First-principles data

Calculations on intermetallic MgZnInAl2 in I4mm with DFT-PBEsol yield an enthalpy of formation of 0.03 eV/atom.
With r²SCAN+D3(BJ), we obtain for Ge3As2Sb in C2/m (biaxial ε_∥ = +1.5%, (001) plane) a strain energy per atom of 3.002 meV per atom and an average in-plane stress (σ_xx + σ_yy)/2 (tensile > 0) of 1.391 GPa.
With BEEF-vdW, we obtain for SnGeSSe3 in P3m1 (+1.6% biaxial strain in the (0001) plane) a strain energy per atom of 4.662 meV per atom and an average in-plane stress (σ_xx + σ_yy)/2 (tensile > 0) of 1.681 GPa.
With DFT-PBEsol, we obtain for Bi2CN2O2 in P-3m1 (biaxial ε_∥ = +1.2%, (10-10) plane) a strain energy per atom of 1.875 meV per atom and an average in-plane stress (σ_xx + σ_yy)/2 (tensile > 0) of 1.758 GPa.